Calculated properties

The reaction [C6H17N2Si]* + Mo(C6H6)2 → [C6H17N2Si]Mo(C6H6)* + C6H6 at a full inhibitor layer of bis(dimethylamino)dimethylsilane (bound by SiMe2(NMe2)2 → SiC6H17N2* + ½ H2; 2.0 per nm²) on bare Mo(110) slab (1.54 nm² supercell) was studied in optB88-vdW//r2SCAN+rVV10 (remark: not checked against measurements; a structure isn't fully relaxed), where its ΔE, separated reactants → separated products equals 2.20 eV.
MoOI4* → MoI4* + O* on the Si-terminated (10-11) surface of hexagonal MoSi2 was studied in rev-vdW-DF2 (remark: this method puts whole depositions too far uphill; the surface itself rearranges), where its surface reaction energy ΔE, each adsorbate in its own cell equals -0.65 eV.
cyclo[CCHCHCCHCH](ads) → CHCHCCHCHC(ads) on W(110) was studied in RPBE//rev-vdW-DF2 (remark: not checked against measurements), where its surface reaction energy ΔE, each adsorbate in its own cell equals -1.43 eV.
Within r2SCAN+rVV10, the reaction [C5H4N]* + MoCl5 → Cl* + [C5H4N]MoCl4* at a full inhibitor layer of pyridine (bound by pyridine → C5H4N* + ½ H2; 4.5 per nm²), less one molecule per cell, on clean TiN(100) surface (1.78 nm² supercell) (remark: not checked against measurements; in the adsorbed product the ligand only bridges to the surface; other bonds change too) is found to have a reaction energy from the separated reactants to the adsorbed products of -2.43 eV.
Within RPBE//rev-vdW-DF2, the reaction CH3OH* → CH3O* + H* on Ru/Si-terminated CsCl-type RuSi(110) (remark: not checked against measurements) is found to have a surface reaction energy ΔE, each adsorbate in its own cell of -0.18 eV.
Within optB88-vdW//rev-vdW-DF2, the splitting of an adsorbed CCCC molecule into 2 C2 adspecies on Ru(10-15) (remark: not checked against measurements) is found to have a surface reaction energy ΔE, each adsorbate in its own cell of -1.17 eV.
the reaction NH2NH* → NH2* + NH* on Mo/N-terminated β-Mo2N(001) was studied in r2SCAN+rVV10//rev-vdW-DF2 (remark: not checked against measurements), where its surface reaction energy ΔE, each adsorbate in its own cell equals -1.85 eV.
Within rev-vdW-DF2, the elementary step CH* → C* + H* on CoSi2(110) (Co/Si-terminated) (remark: not checked against measurements) is found to have a surface reaction energy ΔE, each adsorbate in its own cell of 0.91 eV.
Within ωB97M-V//r2SCAN+rVV10, the reaction O-H* + MoOF4 → O-MoOF3* + HF at a full inhibitor layer of (dimethylamino)trimethylsilane (bound by SiMe3(NMe2) + H* → SiC3H9* + C2H7N; 2.8 per nm²) on amorphous SiO2 with 4.1 OH per 100 Å² of surface (1.45 nm² supercell) (remark: not checked against measurements; one patch of a glass that a learned potential made; the slab has a lower form) is found to have a reaction energy from the separated reactants to the adsorbed products of 0.08 eV and a ΔE, separated reactants → separated products of 0.08 eV.
The reaction O-[C5H13O2Si]* + Hf(NMe2)4 → O-Hf(NMe2)3* + [C5H13O2Si]NMe2 (Hf(NMe2)4 = tetrakis(dimethylamido)hafnium) at a full inhibitor layer of trimethoxy(propyl)silane (bound by Si(nPr)(OMe)3 + H* → SiC5H13O2* + CH4O; 2.0 per nm²) on amorphous WO3 with 4.1 OH per nm² (a model of tungsten's native oxide) (1.46 nm² cell) was studied in rev-vdW-DF2//r2SCAN+rVV10 (remark: not checked against measurements; one patch of a glass that a learned potential made), where its ΔE, separated reactants → separated products equals -0.20 eV.
The ligand transfer F* + Ga(NMe2)3 → NMe2* + GaF(NMe2)2, which hands NMe2 to a top Hf atom (originally bonded to 5 F and 1 O) on am-HfO2 with 6.7 F per nm² of surface (1.19 nm² surface cell) was studied in HSE06-D3(BJ)//r2SCAN+rVV10 (remark: not checked against measurements; one patch of a glass that a learned potential made; the product has a lower form; the surface is metastable, as it has a lower form), where its E_rxn, isolated reactants to isolated products equals 0.31 eV and its product desorption energy equals 1.40 eV.
Within r2SCAN+rVV10//rev-vdW-DF2, the reaction RhH(CO)4* → RhH(CO)3* + CO* on Rh(111) (remark: this method puts whole depositions too far uphill; a bond is so stretched that an adsorbate may be little more than its pieces; the slab's lower magnetic state isn't used) is found to have a surface reaction energy ΔE, each adsorbate in its own cell of -1.15 eV.
The reaction 2 Bi (top layer) → Bi2(g) + a dimer vacancy (desorption of a group V dimer) at the two atoms of one dimer (bare Bi and bare Bi) on clean strained-Si (001) surface (2×1, +3.0% in-plane strain) (2.51 nm² surface cell) was studied in rev-vdW-DF2//r2SCAN+rVV10 (remark: not checked against measurements; its electronic state is in doubt), where its energy of reaction to the separated products equals 5.47 eV.
CH3CH2OH(ads) → CH3CHOH(ads) + H(ads) on the Ir(111) surface was studied in RPBE//rev-vdW-DF2 (remark: not checked against measurements), where its surface reaction energy ΔE, each adsorbate in its own cell equals 0.00 eV.
The reaction N-H* + SiMe2(NMe2)2 → N-SiMe2(NMe2)* + HNMe2 (SiMe2(NMe2)2 = bis(dimethylamino)dimethylsilane) on amorphous Si3N4 with 4.3 NH2 and 4.3 NH per nm² (1.16 nm² cell) was studied in r2SCAN+rVV10 (remark: not checked against measurements; its edge-sharing tetrahedra may be unusually reactive; one patch of a glass that a learned potential made; the slab has a lower form), where its reaction energy from the separated reactants to the adsorbed products equals -0.90 eV, its ΔE, separated reactants → separated products equals -0.47 eV and its desorption energy of the gaseous by-product equals 0.43 eV.
The reaction SiH2Cl2(g) → SiH2Cl* + Cl* (dissociative adsorption) at two neighbouring atoms of a step's edge (bare Si and bare Si) on stepped 4H-SiC(000-1) surface with bilayer steps, H-terminated except at the reaction site (2.62 nm² surface cell) was studied in RPBE//r2SCAN+rVV10 (remark: not checked against measurements; a structure isn't fully relaxed; its electronic state is in doubt), where its energy change on going from the separated reactants to the product equals -2.11 eV.
Within HSE06-D3(BJ)//r2SCAN+rVV10, the reaction O-H* + Ru(EtCp)2 → O-Ru(EtCp)* + EtCpH (Ru(EtCp)2 = bis(ethylcyclopentadienyl)ruthenium) at a full inhibitor layer of acetylacetone (enol) (bound by Hacac + OH* → C5H7O2* + H2O; 3.6 per nm²), less one molecule per cell, on amorphous Al2O3 with 7.2 OH per 100 Å² of surface (1.11 nm² supercell) (remark: not checked against measurements; one patch of a glass that a learned potential made; the slab has a lower form) is found to have a reaction energy from the separated reactants to the adsorbed products of 2.12 eV.
Within HSE06-D3(BJ)//r2SCAN+rVV10 with a ωB97M-V cluster correction, the reaction O-H* + Hf(NEtMe)4 → O-Hf(NEtMe)3* + HNEtMe (first ligand exchange) on Ge(100)-(2×1), OH + H on every dimer, non-alternating (all OH on the same side of the dimer row) (1.28 nm² surface cell) (remark: not checked against measurements) is found to have an energy of reaction between isolated reactants and isolated products of -1.73 eV, a reaction energy from separated reactants to adsorbed products, before desorption of -2.48 eV and a desorption energy of the gaseous product of 0.75 eV.
The reaction Cl* + H* → HCl(g) (recombinative desorption) at facing atoms of two dimer rows (Si-Cl and Si-H) on otherwise H-covered Si(001)-2×1 (2.36 nm² cell) was studied in rev-vdW-DF2//r2SCAN+rVV10 (remark: not checked against measurements), where its energy of reaction to the separated products equals 3.15 eV.
Within optB88-vdW//rev-vdW-DF2, Ta(CH3)3(NH3)Cl2* decomposition to Ta(CH3)3Cl2* and NH3* over the N-terminated (10-11) facet of epsilon-TaN (remark: this method puts whole depositions too far uphill) is found to have a surface reaction energy ΔE, each adsorbate in its own cell of -1.01 eV.
Within RPBE//rev-vdW-DF2, the reaction AlH2(CH3)* → AlH(CH3)* + H* on Al/Ir-terminated IrAl(110) (remark: this method puts whole depositions too far uphill; a bond is so stretched that an adsorbate may be little more than its pieces) is found to have a surface reaction energy ΔE, each adsorbate in its own cell of -0.21 eV.
the reaction ring-C6* → chain-C6* on Si-terminated C54-TiSi2(111) (chain-C6: a chain of bare carbon atoms, ring-C6: a ring of bare carbon atoms) was studied in r2SCAN+rVV10//rev-vdW-DF2 (remark: not checked against measurements; the surface itself rearranges), where its surface reaction energy ΔE, each adsorbate in its own cell equals -0.92 eV.
MoBr4(a) → MoBr3(a) + Br(a) on the Si-terminated (110) face of Mo3Si was studied in RPBE//rev-vdW-DF2 (remark: this method puts whole depositions too far uphill), where its surface reaction energy ΔE, each adsorbate in its own cell equals -0.50 eV.
Within RPBE//rev-vdW-DF2, the reaction Al(CH3)Cl2* → Al(CH3)Cl* + Cl* on Al-terminated Al3Ti(110) (remark: this method puts whole depositions too far uphill) is found to have a surface reaction energy ΔE, each adsorbate in its own cell of 0.14 eV.